According to DFT (r2SCAN), Cs2NaTbCl6 (Fm-3m) has a K_0 of 21 GPa.

According to hybrid DFT (HSE06), InGa₃Al₂As₂Sb₄ (P1, No. 1) has a calculated electronic band gap of 1.02 eV.

According to DFT-PBEsol, GaAl₅P₆ (P31m, No. 157) (uniaxial strain ε = -0.5% along [112̄0]) (remark: without LO-TO splitting) has a maximum zone-center phonon frequency (no LO-TO splitting) of 437 cm⁻¹.

At the PET-OMat-S (machine-learned potential) level, TaCo₂Al₅ (I4/mmm, No. 139) shows a ΔH_f of -0.43 eV atom⁻¹.

At the EAM (force field) level, Ti₂CoAl₃ (P6₃/mmc, No. 194) (remark: doubtful: it relaxed to a cell whose proportions differ from the given one's by over 8%) shows an elastic stiffness constant C44 of 23.40 GPa, a ν (Hill average) of 0.376, a polycrystalline longitudinal sound velocity of 5.569 km/s, a transverse wave speed c_T in a polycrystalline solid of 2.481 km/s and a θ_D from elastic constants of 331.1 K.

At the PET-MAD-S 1.6 (machine-learned potential) level, Ag5F4Br (I4/m) (remark: without LO-TO splitting) shows a maximum zone-center phonon frequency (no LO-TO splitting) of 280 cm⁻¹.

At the evGW0@r2SCAN level, Rb₂CdGeSe₄ (I4̄, No. 82) ([100]–[001] shear strain: +4.5%) shows a calculated electronic band gap of 3.14 eV.

According to HISS, Ti₃GaN₂ (P6₃/mmc, No. 194) (P = 10 GPa) has an average volume per atom of 11.0 Å³ per atom.